Computed values

compound & space group & case & method & remark & result & experiment \\
\hline
tetragonal HfO$_{2}$ (100) & - & 5.3 Å film & LAK & doubtful: it includes the strain energy of another functional's geometry & surface energy 2.03 J/m2 & - \\
Al$_{3}$PAs$_{2}$ & I-4m2 & - & GGA-PBE & - & bulk modulus 72 GPa & - \\
Cd$_{2}$MgZnS$_{3}$Te & Pm & neutral cadmium-on-zinc antisite defect, 32-atom cell, from the pure elements & GGA-PBEsol & - & formation energy 0.38 eV & - \\
wurtzite InAs (10-10) & - & 7.4 Å film & GGA-PBE & - & surface energy 0.41 J/m2 & InAs (F-43m): surface energy 0.43 J/m² (single crystal, (110) face, indentation) \\
ZrO$_{2}$ (zirconium oxide) & - & (010)-oriented film, about 8 Å thick & TPSS & - & ionization energy 3.61 eV & - \\
Mg$_{2}$ZnO$_{3}$ (magnesium zinc oxide) & P-3m1 & copper incorporated on the zinc sublattice, 1 in 6 & vdW-DF-C09 & - & net spin moment of the cell 1 μB; largest spin moment on one atom 0.561 μB & - \\
RbKAl$_{2}$F$_{8}$ (rubidium potassium aluminum fluoride) & Cmmm & - & GW (G0W0 from PBE) & - & calculated band gap 11.36 eV & - \\
ordered MoS$_{0.5}$Se$_{1.5}$ & P-1 & neutral selenium vacancy (site 3 of 3), 24-atom cell & HSE06@PBE & - & calculated widest gap near the Fermi level 0.797 eV; calculated gap between filled and empty levels 0.797 eV & - \\
ScInAl$_{2}$Zn$_{2}$O$_{8}$ & Pm & - & GGA-PBE & - & formation energy -2.38 eV/atom & - \\
CeNi$_{2}$B$_{2}$C (100) & I4/mmm & 3.6 Å film & r²SCAN & doubtful: it includes the strain energy of another functional's geometry & surface energy 2.15 J/m2 & - \\
InGa$_{2}$As$_{2}$Sb & P3m1 & neutral antimony-on-indium antisite defect, 24-atom cell, from the pure elements & GGA-PBEsol & - & formation energy 1.75 eV & - \\
MgZr$_{2}$O$_{5}$ (magnesium zirconium oxide) & Cmcm & (001)-oriented surface, 15.6 Å film & GGA-PBE & - & calculated smallest direct gap 4.052 eV & - \\